compound; symmetry; method; remark; result; measured
tetragonal Ca2Sc2Si2O; I4/mmm, No. 139; DFT-PBEsol; -; "VRH shear modulus G 53.22 GPa; Hill Young's modulus EH 129.1 GPa; elastic stiffness coefficient c11 170.7 GPa; elastic stiffness coefficient c12 51.49 GPa; elastic stiffness coefficient c13 31.19 GPa; elastic stiffness coefficient c33 119.6 GPa"; -
trigonal MgSb2C2; P-3m1, No. 164; PET-OMat-S (machine-learned potential); -; "VRH shear modulus G 20.23 GPa; Hill Young's modulus EH 49.89 GPa; elastic stiffness coefficient c11 202.5 GPa; elastic stiffness coefficient c12 52.57 GPa; elastic stiffness coefficient c13 -0.74 GPa; elastic stiffness coefficient c33 5.69 GPa"; -
monoclinic GaAlSb2; C2/m, No. 12; PET-OMat-S+D3(BJ) (machine-learned potential); -; "VRH shear modulus G 25.33 GPa; Hill Young's modulus EH 64.72 GPa; Poisson's ratio (Hill) 0.277; Vickers hardness (empirical model) 3.825 GPa; longitudinal wave speed cL in a polycrystal 4.133 km/s; vt (polycrystal) 2.294 km/s"; Al0.5Ga0.5Sb (alloy, F-43m): Knoop hardness 335 kgf/mm², or 3.29 GPa (polycrystal)
monoclinic K2AcLaO4; P2/m, No. 10; MACE-MPA-0 (machine-learned potential); -; "VRH shear modulus G 33.49 GPa; Hill Young's modulus EH 84.23 GPa; Poisson's ratio (Hill) 0.258; longitudinal wave speed cL in a polycrystal 4.406 km/s; vt (polycrystal) 2.518 km/s; Debye temperature from elastic wave velocities 307.1 K"; -
trigonal Ba2SrAs2; P-3m1, No. 164; SOGGA; -; "VRH shear modulus G 14.39 GPa; Hill Young's modulus EH 37.94 GPa; elastic stiffness coefficient c11 56.90 GPa; elastic stiffness coefficient c12 31.13 GPa; elastic stiffness coefficient c13 21.99 GPa"; -
orthorhombic SrZnGa; Imm2, No. 44; PET-OMat-S (machine-learned potential); -; "VRH shear modulus G 22.89 GPa; Hill Young's modulus EH 56.27 GPa; Poisson's ratio (Hill) 0.229; longitudinal wave speed cL in a polycrystal 3.582 km/s; vt (polycrystal) 2.123 km/s; Debye temperature from elastic wave velocities 241.8 K"; -
orthorhombic Cu2SiSe3; Cmc21, No. 36; B3LYP; -; "VRH shear modulus G 29.09 GPa; Hill Young's modulus EH 74.19 GPa; Poisson's ratio (Hill) 0.275; longitudinal wave speed cL in a polycrystal 4.384 km/s; vt (polycrystal) 2.442 km/s; Debye temperature from elastic wave velocities 287.9 K"; -
rhombohedral Hf3Al2B4; R32, No. 155; PET-OMat-S (machine-learned potential); -; "VRH shear modulus G 125.7 GPa; Hill Young's modulus EH 303.7 GPa; highest Γ-point phonon frequency of the simulation cell 742.3 cm-1; Poisson's ratio (Hill) 0.208; longitudinal wave speed cL in a polycrystal 6.051 km/s; vt (polycrystal) 3.672 km/s"; -
Rh3Zn2Sb; P-3m1; PET-OMat-S (machine-learned potential); -; "VRH shear modulus G 42.39 GPa; Hill Young's modulus EH 116.9 GPa; elastic stiffness coefficient c11 240.7 GPa; elastic stiffness coefficient c12 130.7 GPa; elastic stiffness coefficient c13 113.8 GPa; elastic stiffness coefficient c33 245.5 GPa"; -
monoclinic K5AuCl4; C2/m, No. 12; PET-OMAD-S (machine-learned potential); -; "VRH shear modulus G 8.29 GPa; Hill Young's modulus EH 21.09 GPa; Poisson's ratio (Hill) 0.272; longitudinal wave speed cL in a polycrystal 3.073 km/s; vt (polycrystal) 1.720 km/s; Debye temperature from elastic wave velocities 180.2 K"; -
orthorhombic GaAlPBi; Pmm2, No. 25; DFT-PBEsol; -; "VRH shear modulus G 29.52 GPa; Hill Young's modulus EH 75.76 GPa; Poisson's ratio (Hill) 0.283; longitudinal wave speed cL in a polycrystal 4.217 km/s; vt (polycrystal) 2.320 km/s; Debye temperature from elastic wave velocities 261.6 K"; -
MgMnPd4Au2N2; I4/mmm; PET-OMat-S (machine-learned potential); not the ground state; "VRH shear modulus G 49.43 GPa; Hill Young's modulus EH 133.4 GPa; elastic stiffness coefficient c11 206.2 GPa; elastic stiffness coefficient c12 137.2 GPa; elastic stiffness coefficient c13 105.8 GPa; elastic stiffness coefficient c33 223.0 GPa"; -
trigonal Rb2HfCl6; P-3m1, No. 164; DFT-PBEsol; -; "VRH shear modulus G 4.88 GPa; Hill Young's modulus EH 13.05 GPa; elastic stiffness coefficient c11 32.12 GPa; elastic stiffness coefficient c12 10.37 GPa; elastic stiffness coefficient c13 4.63 GPa"; -
KNaYScTe4; P2/m; PET-MAD-S 1.6+D3(BJ) (machine-learned potential); -; "VRH shear modulus G 20.64 GPa; Hill Young's modulus EH 51.28 GPa; highest Γ-point phonon frequency of the simulation cell 228.1 cm-1; K2YScTe4–Na2YScTe4 mixing energy (P2/m endmembers as reference) 26.47 meV atom⁻¹; Poisson's ratio (Hill) 0.242; longitudinal wave speed cL in a polycrystal 3.621 km/s"; -
trigonal Cd5HgSe4Te2; P3m1, No. 156; DFT-PBEsol; -; "VRH shear modulus G 13.69 GPa; Hill Young's modulus EH 37.45 GPa; elastic stiffness coefficient c11 65.98 GPa; elastic stiffness coefficient c12 40.65 GPa; elastic stiffness coefficient c13 33.69 GPa; elastic stiffness coefficient c33 77.27 GPa"; -
orthorhombic Hf2TaSi6; C222, No. 21; SevenNet-0 (machine-learned potential); -; "VRH shear modulus G 56.46 GPa; Hill Young's modulus EH 150.2 GPa; Poisson's ratio (Hill) 0.330; longitudinal wave speed cL in a polycrystal 5.153 km/s; vt (polycrystal) 2.595 km/s; Debye temperature from elastic wave velocities 347.1 K"; -
orthorhombic Ba6ZrSe5S3; Fmm2, No. 42; PET-OMAD-S+D3(BJ) (machine-learned potential); -; "VRH shear modulus G 23.11 GPa; Hill Young's modulus EH 58.91 GPa; highest Γ-point phonon frequency of the simulation cell 255.4 cm-1; Ba6ZrS8–Ba6ZrSe8 mixing energy (Fm-3m endmembers as reference) 9.601 meV atom⁻¹; Poisson's ratio (Hill) 0.275; longitudinal wave speed cL in a polycrystal 3.979 km/s"; -
Cd2Zn2SeTe3; P3m1; PET-OMat-S (machine-learned potential); -; "VRH shear modulus G 16.48 GPa; Hill Young's modulus EH 43.32 GPa; elastic stiffness coefficient c11 58.67 GPa; elastic stiffness coefficient c12 30.38 GPa; elastic stiffness coefficient c13 23.59 GPa; elastic stiffness coefficient c33 78.17 GPa"; -
orthorhombic NaAlSTe; I212121, No. 24; PET-OMAD-S (machine-learned potential); -; "VRH shear modulus G 12.72 GPa; Hill Young's modulus EH 32.80 GPa; highest Γ-point phonon frequency of the simulation cell 427.0 cm-1; Poisson's ratio (Hill) 0.290; longitudinal wave speed cL in a polycrystal 3.641 km/s; vt (polycrystal) 1.981 km/s"; -
rhombohedral TiSi3C4; R3m, No. 160; PET-OMat-S (machine-learned potential); -; "VRH shear modulus G 95.69 GPa; Hill Young's modulus EH 245.5 GPa; elastic stiffness coefficient c11 389.7 GPa; elastic stiffness coefficient c12 99.85 GPa; elastic stiffness coefficient c13 71.62 GPa; elastic stiffness coefficient c33 431.7 GPa"; -
orthorhombic Y4AsBi3; Cmmm, No. 65; PET-MAD-S 1.6 (machine-learned potential); -; "VRH shear modulus G 33.12 GPa; Hill Young's modulus EH 82.63 GPa; highest Γ-point phonon frequency of the simulation cell 168.2 cm-1; Poisson's ratio (Hill) 0.247; longitudinal wave speed cL in a polycrystal 3.657 km/s; vt (polycrystal) 2.118 km/s"; -
monoclinic Ba3CaZn4Ge4; C2/m, No. 12; PET-OMat-S (machine-learned potential); -; "VRH shear modulus G 26.27 GPa; Hill Young's modulus EH 64.81 GPa; highest Γ-point phonon frequency of the simulation cell 200.1 cm-1; BaZnGe–CaZnGe mixing energy (P63/mmc endmembers as reference) 16.64 meV atom⁻¹; Poisson's ratio (Hill) 0.234; longitudinal wave speed cL in a polycrystal 3.833 km/s"; -
ScTiInAl; I4/mmm; PET-OMat-S (machine-learned potential); -; "VRH shear modulus G 43.09 GPa; Hill Young's modulus EH 109.3 GPa; elastic stiffness coefficient c11 126.5 GPa; elastic stiffness coefficient c12 50.59 GPa; elastic stiffness coefficient c13 63.06 GPa; elastic stiffness coefficient c33 102.3 GPa"; -
Ti2V2N3; C2/m; DFT-PBEsol; -; "VRH shear modulus G 136.7 GPa; Hill Young's modulus EH 344.0 GPa; Poisson's ratio (Hill) 0.259; longitudinal wave speed cL in a polycrystal 8.580 km/s; vt (polycrystal) 4.896 km/s; Debye temperature from elastic wave velocities 752.6 K"; -